Calculations on Rb2GeS3 (C2/m) with r2SCAN+rVV10 yield a crystal density of 3.14 g/cm³, a formation energy with respect to competing phases of -28 meV/atom and an atomisation energy per atom of 3.62 eV atom⁻¹.
Calculations on TlPd$_{2}$CsGe$_{2}$ (P4mm) with r2SCAN+rVV10 yield a crystal density of 7.43 g/cm³, a formation energy with respect to competing phases of 46 meV/atom, an atomisation energy per atom of 3.69 eV atom⁻¹ and a N(E$_{F}$) of 0.31 per eV per atom.
With r2SCAN, we obtain for CdSc2S4 (Fd-3m) a crystal density of 3.51 g/cm³, a formation energy with respect to competing phases of -22 meV/atom and an atomisation energy per atom of 4.81 eV atom⁻¹.
Calculations on Ruddlesden-Popper barium orthostannate (I4/mmm) with r2SCAN+rVV10 yield a crystal density of 6.68 g/cm³, a formation energy with respect to competing phases of -28 meV/atom and an atomisation energy per atom of 5.46 eV atom⁻¹. When Ba2SnO4 (I4/mmm) is measured, the density is 6.4 g/cm³ (nanostructure, experimental, nanocrystalline powder, hydrostatic in toluene).
Calculations on GeNF (R$\bar{3}$m) with r2SCAN+rVV10 yield a crystal density of 4.55 g/cm³, a formation energy with respect to competing phases of 101 meV/atom and an atomisation energy per atom of 4.37 eV atom⁻¹.
Calculations on ScAu2Ga (Fm-3m) with r2SCAN+rVV10 yield a crystal density of 12.10 g/cm³, a formation energy with respect to competing phases of 56 meV/atom, an atomisation energy per atom of 4.35 eV atom⁻¹ and a N(E$_{F}$) of 0.40 per eV per atom.
Calculations on ThBe2 (P6/mmm) with r2SCAN yield a crystal density of 7.71 g/cm³, a formation energy with respect to competing phases of 226 meV/atom, an atomisation energy per atom of 4.41 eV atom⁻¹ and a N(E$_{F}$) of 1.17 per eV per atom.
With r2SCAN+rVV10, we obtain for MgSc$_{2}$Po$_{2}$Te$_{2}$ (R$\bar{3}$m) a crystal density of 6.15 g/cm³ and an atomisation energy per atom of 3.97 eV atom⁻¹.
Calculations on mercury titanate (HgTiO$_{3}$) (R$\bar{3}$c) with r2SCAN yield a crystal density of 8.62 g/cm³, a formation energy with respect to competing phases of 73 meV/atom and an atomisation energy per atom of 4.82 eV atom⁻¹.
With r2SCAN, we obtain for NiNdSb (P6$_{3}$/mmc) a crystal density of 7.91 g/cm³, a formation energy with respect to competing phases of 45 meV/atom and a N(E$_{F}$) of 0.45 per eV per atom.
With r2SCAN, we obtain for GaHf2N3 (R-3m) a crystal density of 9.76 g/cm³, a formation energy with respect to competing phases of 173 meV/atom, an atomisation energy per atom of 6.35 eV atom⁻¹ and a N(E$_{F}$) of 0.08 per eV per atom.
Calculations on Zr$_{2}$CBr$_{2}$ (R$\bar{3}$m) with rev-vdW-DF2 yield a crystal density of 5.87 g/cm³, a formation energy with respect to competing phases of -106 meV/atom and a N(E$_{F}$) of 0.26 per eV per atom.
Calculations on PtMgTm (P$\bar{6}$2m) with r2SCAN yield a crystal density of 10.51 g/cm³, a formation energy with respect to competing phases of -70 meV/atom and a N(E$_{F}$) of 0.66 per eV per atom.
With r2SCAN+rVV10, we obtain for HgBiO$_{2}$Cl (C2/c) a crystal density of 8.24 g/cm³, a formation energy with respect to competing phases of 46 meV/atom and an atomisation energy per atom of 3.10 eV atom⁻¹.
With r2SCAN, we obtain for RuCaSi$_{3}$ (I4mm) (spin polarization neglected) a crystal density of 4.37 g/cm³, an atomisation energy per atom of 4.97 eV atom⁻¹ and a N(E$_{F}$) of 0.39 per eV per atom.
With PBE, we obtain for LuN (Fm-3m) a crystal density of 11.62 g/cm³, a formation energy with respect to competing phases of -1335 meV/atom, an atomisation energy per atom of 6.48 eV atom⁻¹ and a N(E$_{F}$) of 0.02 per eV per atom. In experiments on it, the density is 11.59 g/cm³ (NaCl type).